First-principles data

[SevenNet-l3i5 (machine-learned potential)] HfNi4Cd (No. 216): shear modulus (Hill average) = 54.98 GPa, Young's modulus (Hill average) = 150.8 GPa, elastic constant C11 = 252.0 GPa, elastic constant C12 = 166.7 GPa, elastic constant C44 = 65.16 GPa, Poisson's ratio (Hill average) = 0.371
[SevenNet-0 (machine-learned potential)] Cs2RhF5 (No. 123): shear modulus (Hill average) = 12.05 GPa, Young's modulus (Hill average) = 30.82 GPa, elastic constant C11 = 34.57 GPa, elastic constant C12 = 7.37 GPa, elastic constant C13 = 15.89 GPa, elastic constant C33 = 85.99 GPa
[PET-MAD-S 1.6 (machine-learned potential)] CuGa2Te4 (No. 111): shear modulus (Hill average) = 18.07 GPa, Young's modulus (Hill average) = 46.60 GPa, elastic constant C11 = 54.16 GPa, elastic constant C12 = 30.61 GPa, elastic constant C13 = 28.59 GPa, elastic constant C33 = 48.89 GPa
[MACE-MPA-0+D3(BJ) (machine-learned potential)] Sr2CaSnO (No. 123): shear modulus (Hill average) = 42.16 GPa, Young's modulus (Hill average) = 100.7 GPa, elastic constant C11 = 108.7 GPa, elastic constant C12 = 20.41 GPa, elastic constant C13 = 35.67 GPa, elastic constant C33 = 93.83 GPa
[PBEsol+D3(BJ)] NaCdF3 (Pm-3m): shear modulus (Hill average) = 18.47 GPa, Young's modulus (Hill average) = 50.79 GPa, elastic constant C11 = 134.6 GPa, elastic constant C12 = 33.94 GPa, elastic constant C44 = 7.98 GPa
[MACE-MPA-0 (machine-learned potential)] Ti2Co4GaAl (No. 123): shear modulus (Hill average) = 70.67 GPa, Young's modulus (Hill average) = 186.7 GPa, elastic constant C11 = 278.3 GPa, elastic constant C12 = 100.5 GPa, elastic constant C13 = 154.6 GPa, elastic constant C33 = 196.1 GPa
[optB88-vdW] LiVOsSn (F-43m), on the lattice of LiNbOsSn: shear modulus (Hill average) = 26.17 GPa, Young's modulus (Hill average) = 72.91 GPa, elastic constant C11 = 159.5 GPa, elastic constant C12 = 90.79 GPa, elastic constant C44 = 21.80 GPa
[MACE-MPA-0 (machine-learned potential)] K5PtCuO2 (P4/mmm), on the lattice of K5PtAuO2: shear modulus (Hill average) = 11.31 GPa, Young's modulus (Hill average) = 28.59 GPa, elastic constant C11 = 35.19 GPa, elastic constant C12 = 6.73 GPa, elastic constant C13 = 10.15 GPa, elastic constant C33 = 65.43 GPa
[PET-MAD-S 1.6 (machine-learned potential)] Ga6PAs2Sb3 (No. 1): shear modulus (Hill average) = 35.63 GPa, Young's modulus (Hill average) = 88.56 GPa, Poisson's ratio (Hill average) = 0.243, Vickers hardness (empirical estimate) = 5.380 GPa, longitudinal speed of sound in a polycrystal = 4.460 km/s, transverse speed of sound in a polycrystal = 2.600 km/s
[DFT-r2SCAN] AlTaO4 (Cmcm): shear modulus (Hill average) = 53.25 GPa, Young's modulus (Hill average) = 136.9 GPa, Poisson's ratio (Hill average) = 0.285, longitudinal speed of sound in a polycrystal = 5.272 km/s, transverse speed of sound in a polycrystal = 2.890 km/s
[SevenNet-0 (machine-learned potential)] Hg2Zn5S7 (No. 119): shear modulus (Hill average) = 23.30 GPa, Young's modulus (Hill average) = 62.26 GPa, elastic constant C11 = 101.7 GPa, elastic constant C12 = 33.80 GPa, elastic constant C13 = 53.02 GPa, elastic constant C33 = 86.11 GPa
[PET-OMat-S (machine-learned potential)] La3LuBiSb3 (No. 38): shear modulus (Hill average) = 25.42 GPa, Young's modulus (Hill average) = 65.44 GPa, Poisson's ratio (Hill average) = 0.287, longitudinal speed of sound in a polycrystal = 3.453 km/s, transverse speed of sound in a polycrystal = 1.887 km/s, elastic Debye temperature = 193.6 K
[SevenNet-0 (machine-learned potential)] Ti2CoRuSi2 (No. 160) (remark: doubtful: it relaxed to a cell whose proportions differ from the given one's by over 8%): shear modulus (Hill average) = 40.18 GPa, Young's modulus (Hill average) = 111.9 GPa, elastic constant C11 = 271.8 GPa, elastic constant C12 = 151.6 GPa, elastic constant C13 = 115.6 GPa, elastic constant C33 = 254.5 GPa
[DFT-r2SCAN] Sc8Sn4TeSe3 (No. 166): shear modulus (Hill average) = 33.85 GPa, Young's modulus (Hill average) = 86.97 GPa, elastic constant C11 = 99.26 GPa, elastic constant C12 = 44.90 GPa, elastic constant C13 = 52.29 GPa, elastic constant C33 = 110.8 GPa
[MACE-MPA-0 (machine-learned potential)] Co3Ge2Te2 (No. 166) (remark: doubtful: it relaxed to a cell whose proportions differ from the given one's by over 8%): shear modulus (Hill average) = 40.91 GPa, Young's modulus (Hill average) = 103.0 GPa, elastic constant C11 = 155.1 GPa, elastic constant C12 = 66.85 GPa, elastic constant C13 = 50.93 GPa, elastic constant C33 = 66.06 GPa
[SevenNet-0 (machine-learned potential)] RuPt6Ni (No. 123): shear modulus (Hill average) = 57.35 GPa, Young's modulus (Hill average) = 159.3 GPa, elastic constant C11 = 276.3 GPa, elastic constant C12 = 219.0 GPa, elastic constant C13 = 223.0 GPa, elastic constant C33 = 273.1 GPa
[DFT-r2SCAN] Ba2SrRuO6 (No. 225) (remark: doubtful: two programs disagree under PBEsol): shear modulus (Hill average) = 33.49 GPa, Young's modulus (Hill average) = 91.53 GPa, Poisson's ratio (Hill average) = 0.366, longitudinal speed of sound in a polycrystal = 5.174 km/s, transverse speed of sound in a polycrystal = 2.377 km/s, elastic Debye temperature = 318.7 K
[PET-OMat-S (machine-learned potential)] Sc4Rh8Zn2InGa (No. 139): shear modulus (Hill average) = 66.59 GPa, Young's modulus (Hill average) = 173.7 GPa, elastic constant C11 = 225.4 GPa, elastic constant C12 = 109.3 GPa, elastic constant C13 = 108.6 GPa, elastic constant C33 = 227.3 GPa
[SevenNet-l3i5 (machine-learned potential)] LuZr4TiGe4 (No. 83): shear modulus (Hill average) = 47.15 GPa, Young's modulus (Hill average) = 125.3 GPa, elastic constant C11 = 184.2 GPa, elastic constant C12 = 91.56 GPa, elastic constant C13 = 95.05 GPa, elastic constant C33 = 165.8 GPa
[PET-OMat-S (machine-learned potential)] SrAuP (No. 187): shear modulus (Hill average) = 32.84 GPa, Young's modulus (Hill average) = 84.23 GPa, elastic constant C11 = 136.3 GPa, elastic constant C12 = 57.65 GPa, elastic constant C13 = 35.28 GPa, elastic constant C33 = 80.67 GPa
[PET-OMat-S (machine-learned potential)] NbV2CrN4 (Cmmm): shear modulus (Hill average) = 94.97 GPa, Young's modulus (Hill average) = 253.2 GPa, Poisson's ratio (Hill average) = 0.333, longitudinal speed of sound in a polycrystal = 7.523 km/s, transverse speed of sound in a polycrystal = 3.765 km/s, elastic Debye temperature = 596.2 K
[PET-OMAD-S (machine-learned potential)] AgZn5 (No. 123): shear modulus (Hill average) = 16.87 GPa, Young's modulus (Hill average) = 47.94 GPa, elastic constant C11 = 123.6 GPa, elastic constant C12 = 89.54 GPa, elastic constant C13 = 91.81 GPa, elastic constant C33 = 114.4 GPa
[EAM (force field)] CsCl-type NiTi, external pressure of 16 GPa: shear modulus (Hill average) = 51.95 GPa, Young's modulus (Hill average) = 142.6 GPa, elastic constant C11 = 201.5 GPa, elastic constant C12 = 178.3 GPa, elastic constant C44 = 123.1 GPa, Poisson's ratio (Hill average) = 0.372; vs expt.: NiTi (B2, Pm-3m) at ambient pressure: C11 180 GPa, C12 150 GPa, C44 40 GPa; NiTi (austenite, Pm-3m) at ambient pressure: Young's modulus 83 GPa, Poisson's ratio 0.33 (typical value for wire); NiTi (phase not stated) at ambient pressure: shear modulus 27 GPa (parent (austenite) phase)
[MACE-MPA-0 (machine-learned potential)] Zn4ScAlO7 (No. 194): shear modulus (Hill average) = 55.56 GPa, Young's modulus (Hill average) = 148.9 GPa, elastic constant C11 = 237.6 GPa, elastic constant C12 = 122.5 GPa, elastic constant C13 = 102.7 GPa, elastic constant C33 = 260.6 GPa
[PET-OMAD-S (machine-learned potential)] La3Au2Sn4 (No. 12): shear modulus (Hill average) = 21.84 GPa, Young's modulus (Hill average) = 58.40 GPa, Poisson's ratio (Hill average) = 0.337, longitudinal speed of sound in a polycrystal = 3.175 km/s, transverse speed of sound in a polycrystal = 1.575 km/s, elastic Debye temperature = 175.6 K
[SevenNet-0 (machine-learned potential)] AgTeO3 (No. 11): shear modulus (Hill average) = 26.03 GPa, Young's modulus (Hill average) = 67.28 GPa, Poisson's ratio (Hill average) = 0.292, longitudinal speed of sound in a polycrystal = 3.682 km/s, transverse speed of sound in a polycrystal = 1.995 km/s, elastic Debye temperature = 272.4 K
[DFT-PBEsol] Zn3SnHg2S6 (No. 1): shear modulus (Hill average) = 10.51 GPa, Young's modulus (Hill average) = 29.81 GPa, Poisson's ratio (Hill average) = 0.418, longitudinal speed of sound in a polycrystal = 3.696 km/s, transverse speed of sound in a polycrystal = 1.385 km/s
[PET-MAD-S 1.6 (machine-learned potential)] YPdGa (No. 189): shear modulus (Hill average) = 32.03 GPa, Young's modulus (Hill average) = 86.03 GPa, elastic constant C11 = 128.5 GPa, elastic constant C12 = 61.41 GPa, elastic constant C13 = 83.48 GPa, elastic constant C33 = 109.1 GPa
[DFT-r2SCAN] Cd3PCl3 (No. 6), fixed Cd3AsCl3 cell: shear modulus (Hill average) = 7.91 GPa, Young's modulus (Hill average) = 20.09 GPa, Poisson's ratio (Hill average) = 0.270, longitudinal speed of sound in a polycrystal = 2.639 km/s, transverse speed of sound in a polycrystal = 1.481 km/s
[MACE-MPA-0 (machine-learned potential)] CaCdO2 (No. 123): shear modulus (Hill average) = 56.13 GPa, Young's modulus (Hill average) = 142.8 GPa, elastic constant C11 = 184.9 GPa, elastic constant C12 = 66.62 GPa, elastic constant C13 = 65.95 GPa, elastic constant C33 = 175.8 GPa
[SevenNet-l3i5 (machine-learned potential)] La6SiPb2 (Amm2) (remark: doubtful): shear modulus (Hill average) = 10.88 GPa, Young's modulus (Hill average) = 30.05 GPa, Poisson's ratio (Hill average) = 0.381, longitudinal speed of sound in a polycrystal = 2.820 km/s, transverse speed of sound in a polycrystal = 1.235 km/s, elastic Debye temperature = 129.4 K
[PET-OMAD-S (machine-learned potential)] Mg2RuAl (No. 194): shear modulus (Hill average) = 38.94 GPa, Young's modulus (Hill average) = 101.7 GPa, elastic constant C11 = 157.5 GPa, elastic constant C12 = 84.60 GPa, elastic constant C13 = 56.45 GPa, elastic constant C33 = 104.7 GPa